Computed values

According to r2SCAN+rVV10, Pca2₁ ZrO₂ with 6.25% Y on cation sites, compensated by vacancies on 1.56% of O sites ((111) thin film, in-plane biaxial strain -3%, one Zr₃₀Y₂O₆₃ quasirandom supercell, homogeneous ferroelectric switching along the Pbcm path in which O²⁻ penetrates the cation planes) (remark: this method missed its lab check; real films switch at far lower fields) has an intrinsic coercive field from the path's steepest slope (forward) of 12.6 MV/cm and an intrinsic coercive field from the path's steepest slope (backward) of 11.5 MV/cm.

According to r2SCAN+rVV10, the etch step (*Ge)(*GeH)(*Si)SiF + HF(g) + H2O(g) → (*Ge)(*Si)SiF2 + *GeH2 + H2O(g) (HF breaking the Si-Ge dimer bond, with H2O as the proton's relay) on (100)-(2×1) Si₀.₅Ge₀.₅ with one H on each dimer atom (initial bond lengths at one Si site: Si–F 1.61 Å, Si–Si 2.36 Å, Si–Ge 2.39 and 2.45 Å, cell area 1.22 nm²) (remark: one random arrangement of the alloy; the saddle covers only a later part of the step) has a lower bound on the transition state's imaginary frequency of 311 cm-1.

At the PBEsol on HSE06 geometries level, Oᵢ-Cl_C in 4H-silicon carbide (4H polytype, charge 0, spin 1/2, on the quasi-cubic site of C, about Cs symmetry, nucleus: Si with 3 C at 1.85 Å, 1 Cl at 2.21 Å and 2 Si at 2.59 Å, with the most spin) (remark: the isotropic part lacks core polarization) shows an isotropic ²⁹Si hyperfine coupling a of -147 MHz and an axial ²⁹Si hyperfine coupling b (A∥ = a + 2b) of -38.3 MHz.

According to r2SCAN+rVV10//rev-vdW-DF2, solid Ca(C9H19N4)2 (C9H19N4 has SMILES CC(=CC(C)=NN(C)C)[N-]N(C)C) (molecular solid crystallizing in P21/c, primitive cell containing 4 formula units) (remark: the same calculation in rev-vdW-DF2 missed its lab check on differences between like compounds) has a static sublimation energy (no vibrations) of 152.3 kJ/mol and a sublimation enthalpy at 298 K (estimated as the static energy minus 2RT) of 147.4 kJ/mol.

According to optB88-vdW//rev-vdW-DF2, the surface reaction CC(CF₃)O_ads → CF₃CO_ads + C_ads over Ir(211) (remark: not checked against measurements) has a reaction energy (each species adsorbed separately) of -0.30 eV.

At the r2SCAN+rVV10 with HSE06 band edges level, Ge on Hf's site in 1T-HfS2 [P-3m1] (remark: a charge may not be stable) shows a zero phonon line (hole capture at charge -1) of 1.11 eV, a relaxation energy (hole capture at charge -1) of 0.35 eV, a mean phonon energy (hole capture at charge -1) of 33 meV, a lower bound on the Huang Rhys factor (hole capture at charge -1) of 10.8, a classical barrier to nonradiative capture (hole capture at charge -1) of 0.40 eV and an emission width at 300 K (hole capture at charge -1) of 0.34 eV.

At the HSE06 on r2SCAN geometries level, an O atom (neighbours Ga at 1.94 Å (which has 5 O), Zn at 1.98 Å (4 O), In at 2.29 Å (5 O), In at 2.33 Å (5 O); 2.51 Å from the defect) at an O vacancy holding one H (charge +1; as H on metal; the missing O was bonded to 1 In, 1 Ga and 1 Zn; nearest metals Ga at 1.7 Å, Zn at 2.1 Å, In at 2.1 Å, In at 3.6 Å and In at 3.8 Å) in a-InGaZnO (In:Ga:Zn = 2:1:1) (remark: such values missed their lab check; a learned potential made the glass) shows a quadrupole coupling C_Q of ¹⁷O of -3.29 MHz and a field-gradient asymmetry η of 0.60.

At the HSE level, a Ga DB backed by three N atoms near the interface of SiO₂ with the polar faces of GaN (0.7 Å into the GaN from interface 1, the Ga face, (0001), of GaN against SiO2, total charge 0, reaction: Ga-H + HF → Ga-F + H2) (remark: one path at one site in one model; the H2 is bound to the site; an end point may not be fully relaxed; the path dips below its end; not checked against measurements) shows a reaction energy (final less initial state) of -0.57 eV.

At the RPBE at r2SCAN's lattice level, Hᵢ-Ba_Hf in monoclinic hafnium oxide [P2₁/c] (C1 geometry, q = -1) shows a bond length H-O (at the defect) of 0.979 Å and a distance H···O (to the nearest acceptor that the defect's H faces) of 1.914 Å.

At the ωB97M-V//r2SCAN+rVV10 level, the reaction OH* + aniline → NHPh* + H2O (surface group's replacement) on OH-terminated α-Al₂O₃(0001) with a bridging-OH coverage of 15.3 per nm² (1.37 nm² surface cell) (remark: not checked against measurements; a higher saddle may lie on the way; a lower path may exist; the product isn't quite the equation's) shows an activation barrier (from the adsorbed state) of 3.00 eV, a transition-state energy (relative to the separated reactants) of 2.27 eV, a reverse barrier (from the adsorbed products) of 0.84 eV and an overall barrier (largest rise from any state to a later one, desorption included) of 3.40 eV.

At the HSE06 on r2SCAN geometries level, a Zn atom (neighbours O at 1.90, 1.97 and 1.99 Å; nearest metal Ga at 2.68 Å; 1.96 Å from the defect) at an O vacancy (charge +1; the missing O was bonded to 1 In, 1 Ga and 2 Zn; nearest metals Ga at 1.9 Å, Zn at 2.0 Å, Zn at 2.4 Å, In at 2.6 Å and In at 3.4 Å) in a-InGaZnO (In:Ga:Zn = 3:1:2) (remark: a learned potential made the glass; this form is never the stable one in HSE06) shows a net s spin on the atom (in its PAW sphere) of 0.043 electrons, a net p spin on the atom (in its PAW sphere) of 0.053 electrons and a net d spin on the atom (in its PAW sphere) of 0.013 electrons.

According to PBEsol on r2SCAN geometries, Siᵢ migration in tungsten mononitride (WN) [Pm3̄m] (remark: not checked against measurements; a structure wasn't relaxed in its final electronic state) has a migration barrier (in all three dimensions) of 6.93 eV and a solution energy at the highest saddle (against bulk Si) of 6.23 eV.

According to r²SCAN, an O atom (bonded to 2 In, 1 Ga and 1 Zn; 2.79 Å from the defect) at interstitial H (charge +1; as a hydroxyl; nearest metals Zn at 2.2 Å, Zn at 2.4 Å, Zn at 2.7 Å, In at 2.7 Å and In at 2.9 Å) in amorphous InGaZnO4 (remark: not checked against measurements; a learned potential made the glass; without the cell's charged background, about 0.2 eV higher per unit of positive charge; with the core hole its sign may differ) has an initial-state O 1s binding-energy shift (relative to its element's mean in the defect-free film) of 0.25 eV and an initial-state O 1s binding-energy shift (relative to the same atom without the defect) of 0.10 eV.

According to HSE, an N dangling bond bonded to three Ga, close to the interface of Si₃N₄ on polar GaN faces (1.0 Å into the GaN from interface 2, the N face, (000-1), of GaN against Si3N4, total charge +1, reaction: N-H + H on an anion → bare N + H2) (remark: one path at one site in one model; the bonds that change differ from those named; the end was held apart, and is no minimum; the H2 is bound to the site; a doubtful saddle; no saddle lies above both ends; more than one step, with one saddle converged; a lower spin state wasn't relaxed; not checked against measurements) has a reverse barrier of 0.00 eV.

At the B2GP-PLYP-D3(BJ)//ωB97X-D3(BJ) level, the gas-phase ion-pair formation e⁻ + SeMe(NHMe) → Se(NHMe)⁺ + CH3⁻ + e⁻ (remark: not checked against measurements) shows a thermochemical threshold energy at 0 K of 10.25 eV.

At the r2SCAN+rVV10//rev-vdW-DF2 level, SiO adsorbed on Ru(10-15) (remark: the same calculation in rev-vdW-DF2 missed its lab check) shows an adsorption energy (negative if bound) of -4.82 eV and a formation energy (against H2O(g), SiH4(g) and H2(g)) of -3.06 eV.